Computed values

rev-vdW-DF2 predicts that WSeTe in P-6m2 has a total energy with respect to the C2/m configuration with 65% unlike-atom pairs of 15.80 meV/atom. BEEF-vdW predicts that WSeS in C2/m, No. 12 (remark: doubtful: it includes the strain energy of another functional's geometry) has a total energy with respect to the C2/m configuration with 65% unlike-atom pairs of 11.64 meV/atom.